First-principles data

## clean RuAl(110) surface, N atom (in C6H15NSi; bonded to 2 C and Si) of reacted SiH3(NiPr2) (split into C6H15NSi (on Al and Ru) and 2 × H (on Ru)), 1.00 nm⁻² coverage
r2SCAN on r2SCAN+rVV10 geometries results
remark: other products may be lower
Bader charge on N in the ground state: -1.50 e
Bader charge of N with the core hole (hole charge included): -1.32 e
gain in QTAIM electron population of the adsorbate due to the core hole (exaggerates the charge transfer): 0.68

## orthorhombic Hf$_{0.5}$Zr$_{0.5}$O$_{2}$ sandwiched between two TiN(111) electrodes with 5.6 extra O/nm², N atom (bonded to 6 Ti at 2.08 to 2.15 Å; 3.0 Å from the defect's centre; 1.1 Å into the electrode from the electrode's outer plane that the polarization points away from) at an O vacancy (1.3 Å outside the electrode's outer plane that the polarization points away from) in a stack
DFT (r2SCAN) results
remark: one small model of the interface; the oxide has a head-to-head domain wall
Bader charge on N in the ground state: -1.88 e

## wurtzite AlN, ($\mathrm{Va_{Al}}$ + $\mathrm{Si_{Al}}$) complex, charge -2, atom: N with 3 Al at 1.78 to 1.80 Å, 2.1 Å from the defect
DFT (r2SCAN) results
ground-state Bader charge of N: -2.32 e
shift in the QTAIM atomic charge of N from its value in the defect-free crystal: 0.08 e

## amorphous HfO$_{2}$ sandwiched between TiN(001) electrodes with 5.2 additional O atoms/nm², N atom (bonded to 1 N at 1.34 Å and 3 Ti at 1.95 to 2.03 Å; 2.7 Å from the defect's centre; in the electrode's outer plane) at interstitial O (2.3 Å into the electrode from the electrode's outer plane) in a stack
DFT (r2SCAN) results
remark: one small model of the interface; the stack has a lower, rebuilt form; includes a wider rearrangement of the stack
Bader charge on N in the ground state: -0.94 e

## wurtzite GaN, ($\mathrm{P_{N}}$ + $\mathrm{As_{N}}$) complex, q = 0
DFT (r2SCAN) results
mean Bader charge on 5 N atoms at 4.3 Å from the defect centre: -1.61 e
net atomic charge from Bader analysis for one N atom 4.9 Å from the center of the defect: -1.61 e

## hydroxylated (001) surface of monoclinic HfO$_{2}$ with 7.6 bridging OH groups per nm², N atom (in C6H18N3Sn; bonded to 2 C and Sn, and to Hf of the surface) of the adsorbed product of the step O-H* + Sn(NMe2)4 → O-Sn(NMe2)3* + HNMe2, 0.95 nm⁻² coverage
r2SCAN on r2SCAN+rVV10 geometries results
remark: the product may have lower forms
Bader charge on N in the ground state: -1.25 e
Bader charge of N with the core hole (hole charge included): -1.19 e
gain in QTAIM electron population of the adsorbate due to the core hole (exaggerates the charge transfer): 0.21

## silanol-terminated SiO$_{2}$ (α-cristobalite, (101) face) with 4.9 single ≡Si–OH sites per nm², N atom (in C12H33N4Ti; bonded to H, 2 C and Ti) of reacted Ti(NEtMe)4 (turned into C12H33N4Ti (with H from the slab, on O)), 0.61 nm⁻² coverage
r2SCAN on r2SCAN+rVV10 geometries results
remark: other products may be lower
Bader charge on N in the ground state: -1.17 e
Bader charge of N with the core hole (hole charge included): -1.20 e
gain in QTAIM electron population of the adsorbate due to the core hole (exaggerates the charge transfer): 0.07

## hydroxylated (-111) surface of monoclinic ZrO$_{2}$ with 4.5 bridging OH groups per nm², N atom (in C2H7NOZr; bonded to 2 C and Zr, and to Zr of the surface) of the adsorbed product of the step (O)2Zr(NMe2)2* + H2O → (O)2Zr(NMe2)(OH)* + HNMe2 (earlier: Zr(NMe2)4 binds at O-H and loses NMe2 as HNMe2, then the grafted group loses NMe2 as HNMe2 to another O-H), 0.75 nm⁻² coverage
r2SCAN on r2SCAN+rVV10 geometries results
remark: the product may have lower forms
Bader charge on N in the ground state: -1.28 e
Bader charge of N with the core hole (hole charge included): -1.21 e
gain in QTAIM electron population of the adsorbate due to the core hole (exaggerates the charge transfer): 0.28

## amorphous Si$_{3}$N$_{4}$ with NH$_{2}$ and NH surface densities of 4.3 and 4.3 nm⁻², respectively, N atom (in C6H18HfN3; bonded to 2 C and Hf; N-C 1.45 Å, N-Hf 2.02 Å) of the adsorbed product of the step N-H* + Hf(NMe2)4 → N-Hf(NMe2)3* + HNMe2, 0.86 nm⁻² coverage
r2SCAN on r2SCAN+rVV10 geometries results
remark: one small patch, and a learned potential made the glass; the surface is metastable, as it has a lower form; the product may have lower forms
Bader charge on N in the ground state: -1.28 e
Bader charge of N with the core hole (hole charge included): -1.19 e
gain in QTAIM electron population of the adsorbate due to the core hole (exaggerates the charge transfer): 0.17

## Si(100)-(2×1), with one NH2 and one H on each dimer, and every NH2 on the same side of the row, surface N atom (bonded to 2 H and Si, and to Mo of the adsorbate; 0.1 Å below the adsorbate-free surface's top heavy atom; N-Si 1.77 Å, N-adsorbate Mo 2.59 Å) beside intact adsorbed MoO2Cl2, coverage 0.85 per nm²
r2SCAN on r2SCAN+rVV10 geometries results
remark: at best metastable, as a reacted form is lower
Bader charge on N in the ground state: -1.61 e
Bader charge of N with the core hole (hole charge included): -1.45 e

## ZnO (P6$_{3}$mc), N_O at the (11-20) prismatic stacking fault, shift vector 1/2[1-101], supercell charge -1
DFT (r2SCAN) results
Q$_{Bader}$(N), site nearest the fault plane: -1.52 e
nearest-neighbour distance of N at the site closest to the fault plane: 1.886 Å
Q$_{Bader}$(N), far from the fault: -1.53 e
shortest interatomic distance to N at a site far from the fault: 1.907 Å

## bare Mo(110), N atom (bonded to 2 C and Si, and to Mo of the surface) of intact adsorbed SiMe3(NEt2), coverage 0.89 per nm²
r2SCAN on r2SCAN+rVV10 geometries results
Bader charge on N in the ground state: -1.44 e
Bader charge of N with the core hole (hole charge included): -1.30 e
gain in QTAIM electron population of the adsorbate due to the core hole (exaggerates the charge transfer): 0.43

## amorphous Al$_{2}$O$_{3}$ with 7.2 OH groups/nm², N atom (in C12H33HfN4; bonded to H, 2 C and Hf; donating an H bond to O) of reacted Hf(NEtMe)4 (turned into C12H33HfN4 (with H from the slab, on O)), 0.45 nm⁻² coverage
r2SCAN on r2SCAN+rVV10 geometries results
remark: one small patch, and a learned potential made the glass; the surface is metastable, as it has a lower form; other products may be lower
Bader charge on N in the ground state: -1.25 e
Bader charge of N with the core hole (hole charge included): -1.22 e
gain in QTAIM electron population of the adsorbate due to the core hole (exaggerates the charge transfer): 0.10

## bare NiAl(110), N atom (bonded to H and 2 C, and to Al of the surface) of intact adsorbed HNEtMe, coverage 1.08 per nm²
r2SCAN on r2SCAN+rVV10 geometries results
Bader charge on N in the ground state: -1.31 e
Bader charge of N with the core hole (hole charge included): -1.28 e
gain in QTAIM electron population of the adsorbate due to the core hole (exaggerates the charge transfer): 0.33

## bare, unpassivated NiSi(010) (space group No. 62, Pnma setting, b shortest), N atom (bonded to H and 2 C, and to Si of the surface) of intact adsorbed HNEt2, 0.89 nm⁻² coverage
r2SCAN on r2SCAN+rVV10 geometries results
remark: the thin slab distorts; the surface is metastable, as it has a lower form
Bader charge on N in the ground state: -1.36 e
Bader charge of N with the core hole (hole charge included): -1.31 e
gain in QTAIM electron population of the adsorbate due to the core hole (exaggerates the charge transfer): 0.38

## Ru(0001) with one fcc-bound H atom per top-layer Ru atom, N atom (in C10H31N5Ta, which has no bond to the surface; bonded to H, 2 C and Ta) of reacted Ta(NMe2)5 (turned into C10H31N5Ta (with H from the slab, with no bond to the surface)), 0.99 nm⁻² coverage
r2SCAN on r2SCAN+rVV10 geometries results
remark: other products may be lower
Bader charge on N in the ground state: -1.20 e

## hydroxylated hexagonal La2O3(0001), with 10.0 OH per nm², N atom (in C6H16HfN2; bonded to 2 C and Hf; one of 2 alike) of the adsorbed product of the step O-H* + O-Hf(NEtMe)3* → (O)2Hf(NEtMe)2* + HNEtMe (earlier: Hf(NEtMe)4 binds at O-H and loses NEtMe as HNEtMe), coverage 0.83 per nm²
r2SCAN on r2SCAN+rVV10 geometries results
remark: one of several forms of this termination; the surface is metastable, as it has a lower form; the product may have lower forms; a little less sure, as it converged slowly
Bader charge of N with the core hole (hole charge included): -1.20 e
gain in QTAIM electron population of the adsorbate due to the core hole (exaggerates the charge transfer): 0.20

## added nitrogen atom in amorphous TiSi, in one cell, at the most stable site, with nearby atoms Si 1.80, Ti 2.06, Ti 2.07, Ti 2.19, Ti 2.19, Ti 2.35 Å away
DFT (r2SCAN) results
remark: a learned potential made the glass
Bader atomic charge q(N): -2.04 e
approximate V̄_N per atom: 2.2 Å³
largest displacement of any host atom (here Si): 0.75 Å

## sinoite (Si$_{2}$N$_{2}$O), ($\mathrm{Va_{Si}}$ + $\mathrm{O_{N}}$) complex, q = +1
DFT (r2SCAN) results
net atomic charge from Bader analysis for one N atom 2.8 Å from the center of the defect: -2.28 e
net atomic charge from Bader analysis for one Si atom 2.8 Å from the center of the defect: 3.15 e
mean Bader charge on 2 Si atoms at 3.1 Å from the defect centre: 3.13 e
net atomic charge from Bader analysis for one O atom 3.2 Å from the center of the defect: -1.62 e
net atomic charge from Bader analysis for one Si atom 3.3 Å from the center of the defect: 3.12 e
net atomic charge from Bader analysis for one N atom 3.3 Å from the center of the defect: -2.28 e

## clean TiN(100) surface, surface N atom (bonded to 5 Ti, and to Si of the adsorbate; 0.2 Å above the adsorbate-free surface's top heavy atom) beside reacted SiMe3Cl (split into C3H9Si (on N and Ti) and Cl (on Ti)), 0.86 nm⁻² coverage
r2SCAN on r2SCAN+rVV10 geometries results
remark: other products may be lower
Bader charge on N in the ground state: -2.09 e
Bader charge of N with the core hole (hole charge included): -1.67 e

## gaseous 1,3-dimethylimidazol-2-ylidene (IMe), N atom (bonded to 3 C; one of 2 alike), molecule in isolation
r2SCAN on r2SCAN+rVV10 geometries results
Bader charge on N in the ground state: -1.36 e
Bader charge of N with the core hole (hole charge included): -1.22 e

## gaseous bis(tert-butylamino)silane (SiH2(NHtBu)2), N atom (bonded to H, C and Si; one of 2 alike), isolated molecule
r2SCAN on r2SCAN+rVV10 geometries results
Bader charge on N in the ground state: -1.58 e
Bader charge of N with the core hole (hole charge included): -1.37 e

## TaC (Fm-3m), one N atom captured by the Ta monovacancy, 5 Ta neighboring N, with off-lattice displacement of host C
DFT (r2SCAN) results
q$_{Bader}$(N): -1.68 e
QTAIM atomic basin volume of N: 11.7 Å³

## gaseous (bis(trimethylsilyl)amido)diethylindium (InEt2(hmds)), N atom (bonded to 2 Si and In), molecule in isolation
r2SCAN on r2SCAN+rVV10 geometries results
Bader charge on N in the ground state: -2.12 e
Bader charge of N with the core hole (hole charge included): -1.62 e